First-principles data

When Zn4STe3 (R3m) is calculated with r2SCAN meta-GGA, the lowest optical phonon at the zone centre (negative if imaginary) is 36.42 cm⁻¹. When NaLiHgF₆ (P312, no. 149) is calculated with GGA-PBEsol, the lowest optical phonon at the zone centre (negative if imaginary) is -56.26 cm⁻¹. We ran HSE06+D3(BJ) on InGaS₂Se (Cmc2₁, no. 36) (under uniaxial strain of -0.75% in the [010] direction) and found that its lowest optical phonon at the zone centre (negative if imaginary) is 42.47 cm⁻¹. When Cd4ZnSe5 (I-4m2) is calculated with LC-ωPBE, the lowest optical phonon at the zone centre (negative if imaginary) is 38.66 cm⁻¹. We ran HSE06 hybrid DFT on VB2 (R-3m) (+0.8% uniaxial strain along [0001]) and found that its lowest optical phonon at the zone centre (negative if imaginary) is 287.9 cm⁻¹. We ran GAM on LiRh₂In (Fm-3m, no. 225) and found that its lowest optical phonon at the zone centre (negative if imaginary) is 152.3 cm⁻¹. We ran Vashishta (force field) on SiO₂ (P6₃22, no. 182) and found that its lowest optical phonon at the zone centre (negative if imaginary) is -95.91 cm⁻¹. We ran r2SCAN meta-GGA on CsSiS3 (P-1) (+0.75% uniaxial strain along [100]) and found that its lowest optical phonon at the zone centre (negative if imaginary) is 52.11 cm⁻¹, its mean electronic relative permittivity is 4.243 and its long-wavelength refractive index (mean over directions) is 2.060. When ordered In₀.₂Al₀.₈P (Imm2, no. 44) is calculated with MACE-MPA-0 (machine-learned potential), the lowest optical phonon at the zone centre (negative if imaginary) is 79.13 cm⁻¹. When PtSSe (C2/m, no. 12) ((100) biaxial strain, ε = -1.2%) is calculated with optPBE-vdW, the lowest optical phonon at the zone centre (negative if imaginary) is 93.92 cm⁻¹. When KBaHgSb (F-43m, no. 216) is calculated with vdW-DF3-opt2, the lowest optical phonon at the zone centre (negative if imaginary) is 48.92 cm⁻¹. When SiRu₂O₆ (P-31m, no. 162) is calculated with SevenNet-l3i5 (machine-learned potential), the lowest optical phonon at the zone centre (negative if imaginary) is 156.5 cm⁻¹. When ZrVNbN3 (P3m1) is calculated with r2SCAN meta-GGA, the lowest optical phonon at the zone centre (negative if imaginary) is 122.9 cm⁻¹. We ran HSE06 hybrid DFT on Rh (R-3m, no. 166) and found that its lowest optical phonon at the zone centre (negative if imaginary) is 111.9 cm⁻¹. We ran GGA-PBEsol on Ca₂ScO₃Cl (P4/nmm, no. 129) and found that its lowest optical phonon at the zone centre (negative if imaginary) is -118.1 cm⁻¹, its mean electronic relative permittivity is 3.999, its long-wavelength refractive index (mean over directions) is 2.000 and its birefringence (extraordinary less ordinary index) is -0.003. When Ga7As6Sb (R3m) is calculated with GGA-PBEsol, the lowest optical phonon at the zone centre (negative if imaginary) is 31.26 cm⁻¹, the mean lattice thermal conductivity at 300 K is 20.32 W/(m K), the lattice thermal conductivity across the c axis at 300 K is 22.62 W/(m K), the lattice thermal conductivity along the c axis at 300 K is 15.71 W/(m K) and the mean lattice thermal conductivity at 300 K with a single isotope of each element is 20.67 W/(m K). When Nb₂Fe (P-3m1, no. 164) (P = 2.5 GPa) is calculated with SevenNet-l3i5 (machine-learned potential) (remark: doubtful: it relaxed to a cell whose proportions differ from the given one's by over 8%), the lowest optical phonon at the zone centre (negative if imaginary) is 81.16 cm⁻¹. We ran GGA-PBEsol on Ti₅MoC₃N₃ (P3m1, no. 156) and found that its lowest optical phonon at the zone centre (negative if imaginary) is 109.4 cm⁻¹. When LaAgSeS (P3m1, no. 156) is calculated with GGA-PBEsol, the lowest optical phonon at the zone centre (negative if imaginary) is 12.61 cm⁻¹, the mean electronic relative permittivity is 7.947 and the long-wavelength refractive index (mean over directions) is 2.819. When CsCl-type NiMn (under uniaxial strain of +4.5% in the [001] direction) is calculated with BLYP, the lowest optical phonon at the zone centre (negative if imaginary) is 202.6 cm⁻¹. We ran PET-OMat-S (machine-learned potential) on ordered GaAs₀.₅Sb₀.₅ (Cm, no. 8) (under uniaxial strain of -3% in the [100] direction) and found that its lowest optical phonon at the zone centre (negative if imaginary) is 41.80 cm⁻¹. We ran r2SCAN meta-GGA on ordered W₀.₅Mo₀.₅C (Pmm2, no. 25) and found that its lowest optical phonon at the zone centre (negative if imaginary) is 197.2 cm⁻¹. We ran rVV10 on HfPtSSe₃ (P3m1, no. 156) and found that its lowest optical phonon at the zone centre (negative if imaginary) is 23.24 cm⁻¹. We ran HSE06 hybrid DFT on Sc3Ga2Al2N7 (R-3m) and found that its lowest optical phonon at the zone centre (negative if imaginary) is 85.40 cm⁻¹. When KAu₂PSe₄ (I222, no. 23) is calculated with r2SCAN meta-GGA, the lowest optical phonon at the zone centre (negative if imaginary) is 19.63 cm⁻¹. We ran r2SCAN meta-GGA on ScPtPdIn (F-43m) (-1.2% biaxial strain in the (111) plane) and found that its lowest optical phonon at the zone centre (negative if imaginary) is 78.10 cm⁻¹. We ran SevenNet-l3i5 (machine-learned potential) on NaMgAuF₆ (P312, no. 149) and found that its lowest optical phonon at the zone centre (negative if imaginary) is -106.5 cm⁻¹. When NiAu (P4/nmm) (at 8 GPa) is calculated with EAM (force field), the lowest optical phonon at the zone centre (negative if imaginary) is 87.24 cm⁻¹. We ran rVV10 on FeGa₂O₄ (P-3m1, no. 164) and found that its lowest optical phonon at the zone centre (negative if imaginary) is 73.30 cm⁻¹. We ran MACE-MPA-0 (machine-learned potential) on Y₄Al₂O (I4/mmm, no. 139) and found that its lowest optical phonon at the zone centre (negative if imaginary) is 78.39 cm⁻¹. We ran r2SCAN meta-GGA on ordered Zn₀.₅Cd₀.₂₅Hg₀.₂₅S₀.₇₅Se₀.₂₅ (Amm2, no. 38) ((100) biaxial strain, ε = +1.5%) and found that its lowest optical phonon at the zone centre (negative if imaginary) is 28.44 cm⁻¹. We ran GGA-PBEsol on TaAg₂Cu₃ (P4mm, no. 99) and found that its lowest optical phonon at the zone centre (negative if imaginary) is 74.83 cm⁻¹.